{"formula": "Ti2VPd8", "sg": "C2/m, #12", "xc": "PBEsol", "density of states within about 0.4 eV of the Fermi level [states/eV per atom]": 0.730}
{"formula": "MgScCuZn", "sg": "F-43m, #216", "xc": "HSE06", "density of states within about 0.4 eV of the Fermi level [states/eV per atom]": 0.407}
{"formula": "Au5Ag5Sn2", "sg": "C2/m", "case": "Ga substituting for Sn, 1 in 6", "xc": "r²SCAN", "density of states within about 0.4 eV of the Fermi level [states/eV per atom]": 0.278}
{"formula": "Ag2In", "sg": "P-6m2", "case": "Al substituting for In (site 1 of 3), 1 in 16", "xc": "PBEsol", "remark": "doubtful", "density of states within about 0.4 eV of the Fermi level [states/eV per atom]": 0.250}
{"formula": "NdPd3S4", "sg": "Pm-3n", "case": "neutral Nd vacancy, 32-atom cell", "xc": "vdW-DF2", "density of states within about 0.4 eV of the Fermi level [states/eV per atom]": 0.746, "spin polarisation near the Fermi level [%]": 10.32, "net spin moment of the cell [μB]": 2.865, "largest spin moment on one atom [μB]": 2.919}
{"formula": "TaCo2Cu", "sg": "Fm-3m", "case": "Sc substituting for Ta, 1 in 8", "xc": "PBEsol", "remark": "doubtful: the average over energy may be far from the value at the Fermi level itself, and can even change the other way", "density of states within about 0.4 eV of the Fermi level [states/eV per atom]": 0.748}
{"formula": "Al5S6", "sg": "C2/m", "xc": "LAK", "density of states within about 0.4 eV of the Fermi level [states/eV per atom]": 0.224}
{"formula": "Fe3Sn", "sg": "P63/mmc, #194", "case": "iron-site gallium (GaFe), 1/18 substitution", "xc": "r²SCAN", "density of states within about 0.4 eV of the Fermi level [states/eV per atom]": 0.520, "spin polarisation near the Fermi level [%]": -36.11, "net spin moment of the cell [μB]": 43.07, "largest spin moment on one atom [μB]": 2.657}